Simulation summary

Q: What does rev-vdW-DF2 give for the reaction MoO(PhEt)* → Mo(PhEt)* + O* on Mo(321) (PhEt: ethylbenzene) (remark: this method missed its lab check)?
A: The reaction barrier measured from the adsorbed reactant is 0.97 eV.

Task: estimate the rev-vdW-DF2 result for cyclo[C(CH2CH2)CHCHCHCH]* → cyclo[C(CHCH2)CHCHCHCH]* + H* on Ru(10-11) (remark: this method missed its lab check).
Answer: reaction barrier measured from the adsorbed reactant 0.27 eV

Task: estimate the optB88-vdW//rev-vdW-DF2 result for CHCHCCH(ads) → CHCHC(ads) + CH(ads) on Rh(211) (remark: the same calculation in rev-vdW-DF2 missed its lab check).
Answer: reaction barrier measured from the adsorbed reactant 0.62 eV

Task: estimate the optB88-vdW//rev-vdW-DF2 result for the reaction cyclo[C(CH2CH3)CH2CH2CH2CH2]* → cyclo[C(CH2CH3)CH2CH2CH2CH]* + H* on Ni/Si-terminated NiSi(010) (axes b < a < c) (remark: the same calculation in rev-vdW-DF2 missed its lab check).
Answer: reaction barrier measured from the adsorbed reactant 1.15 eV

Task: estimate the r2SCAN+rVV10//rev-vdW-DF2 result for acac ligand fragmentation (acac* → CH3C(O)CC(CH3)O* + H*) on Ir(211) (acac: acetylacetonate) (remark: the same calculation in rev-vdW-DF2 missed its lab check).
Answer: reaction barrier measured from the adsorbed reactant 0.57 eV

Task: estimate the r2SCAN+rVV10//rev-vdW-DF2 result for N2H4* → NH2NH* + H* on W(110) (remark: the same calculation in rev-vdW-DF2 missed its lab check).
Answer: reaction barrier measured from the adsorbed reactant 0.61 eV and transition-state energy referenced to the vapor-phase reactant -1.43 eV

Task: estimate the r2SCAN+rVV10//rev-vdW-DF2 result for Ta(C2H5)(CH3)3Cl(a) → Ta(C2H4)(CH3)3Cl(a) + H(a) on the Al-terminated (110) face of Al3Ta (remark: the same calculation in rev-vdW-DF2 missed its lab check; the barrier may be far too high, as the path may not begin at the reactant's lowest pose; further bonds break past the saddle).
Answer: reaction barrier measured from the adsorbed reactant 0.91 eV

Q: What does r2SCAN+rVV10//rev-vdW-DF2 give for the dissociation of adsorbed CHNH2 into adsorbed CHNH and H on Mo/Si-terminated tetragonal MoSi2(110) (remark: the same calculation in rev-vdW-DF2 missed its lab check)?
A: The reaction barrier measured from the adsorbed reactant is 1.02 eV.